Within WC, ZnHg3Cd2S6 in Cm, #8 is found to have a calculated electronic band gap of 0.42 eV. Bi2SnCdK2 in P3m1, #156 (on the lattice of K2PbSnBi2) was studied in DFT-PBEsol, where its lowest Γ-point phonon frequency excluding acoustic modes (imaginary reported as negative) equals 17.72 cm⁻¹.